DFT results

Task: estimate the r2SCAN+rVV10 and r2SCAN result for ZnInGaTeS3 in P1, triclinic.
Answer: strongest infrared line 294 cm-1, strongest infrared line's intensity 573 km/mol, total infrared intensity 2078 km/mol and highest polar longitudinal frequency 365 cm-1

Task: estimate the r2SCAN meta-GGA result for Y3BiO7 in P-1, triclinic.
Answer: strongest infrared line 300 cm-1, strongest infrared line's intensity 1413 km/mol, total infrared intensity 8995 km/mol and highest polar longitudinal frequency 665 cm-1

Task: estimate the r2SCAN meta-GGA result for trirutile Li2GeF6.
Answer: strongest infrared line 337 cm-1, strongest infrared line's intensity 626 km/mol, total infrared intensity 2522 km/mol and highest polar longitudinal frequency 686 cm-1

Q: What does PBEsol+U give for NiRhTeO6 in P42nm, tetragonal?
A: The strongest infrared line is 512 cm-1, the strongest infrared line's intensity is 2396 km/mol, the total infrared intensity is 9014 km/mol and the highest polar longitudinal frequency is 719 cm-1.

Q: What does r2SCAN meta-GGA give for Sm2Sn2O7 in Fd-3m, cubic?
A: The strongest infrared line is 354 cm-1, the strongest infrared line's intensity is 4733 km/mol, the total infrared intensity is 8581 km/mol and the highest polar longitudinal frequency is 680 cm-1.

Q: What does r2SCAN meta-GGA give for Rb2NaHoF6 in I4/m, tetragonal?
A: The strongest infrared line is 407 cm-1, the strongest infrared line's intensity is 575 km/mol, the total infrared intensity is 1759 km/mol and the highest polar longitudinal frequency is 468 cm-1.

Q: What does r2SCAN+U and HSE06 give for Na2TiCl4 in Pbam, orthorhombic?
A: The strongest infrared line is 244 cm-1, the strongest infrared line's intensity is 179 km/mol, the total infrared intensity is 933 km/mol and the highest polar longitudinal frequency is 306 cm-1.

Task: estimate the r2SCAN meta-GGA result for clinoenstatite (MgSiO3) in P21/c.
Answer: strongest infrared line 936 cm-1, strongest infrared line's intensity 461 km/mol, total infrared intensity 3402 km/mol and highest polar longitudinal frequency 1155 cm-1

Q: What does r2SCAN meta-GGA give for CaPtF6 in R-3, rhombohedral?
A: The strongest infrared line is 561 cm-1, the strongest infrared line's intensity is 876 km/mol, the total infrared intensity is 1997 km/mol and the highest polar longitudinal frequency is 648 cm-1.

Task: estimate the r2SCAN meta-GGA result for La2ScTaO7 in Imma, orthorhombic.
Answer: strongest infrared line 329 cm-1, strongest infrared line's intensity 1933 km/mol, total infrared intensity 13710 km/mol and highest polar longitudinal frequency 688 cm-1

Q: What does r2SCAN+rVV10 and r2SCAN give for Ag2(NH3)4SO4 in P-421c, tetragonal?
A: The strongest infrared line is 3407 cm-1, the strongest infrared line's intensity is 3157 km/mol, the total infrared intensity is 13614 km/mol and the highest polar longitudinal frequency is 3444 cm-1.

Task: estimate the r2SCAN+U and HSE06 result for BaMo2O2(P2O7)2 in P21/c, monoclinic.
Answer: strongest infrared line 957 cm-1, strongest infrared line's intensity 4395 km/mol, total infrared intensity 21577 km/mol and highest polar longitudinal frequency 1301 cm-1

Task: estimate the r2SCAN meta-GGA result for Ca4Mg3H14 in P-62m, hexagonal.
Answer: strongest infrared line 557 cm-1, strongest infrared line's intensity 17585 km/mol, total infrared intensity 40669 km/mol and highest polar longitudinal frequency 1540 cm-1

Task: estimate the r2SCAN meta-GGA result for Li2B2Se5 in C2/c, monoclinic.
Answer: strongest infrared line 624 cm-1, strongest infrared line's intensity 429 km/mol, total infrared intensity 3016 km/mol and highest polar longitudinal frequency 642 cm-1

Task: estimate the r2SCAN+U and HSE06 result for CaLa2CrO6 in P-1.
Answer: strongest infrared line 323 cm-1, strongest infrared line's intensity 1175 km/mol, total infrared intensity 11260 km/mol and highest polar longitudinal frequency 717 cm-1

Q: What does r2SCAN meta-GGA give for γ-LiBO2?
A: The strongest infrared line is 855 cm-1, the strongest infrared line's intensity is 993 km/mol, the total infrared intensity is 3403 km/mol and the highest polar longitudinal frequency is 1211 cm-1.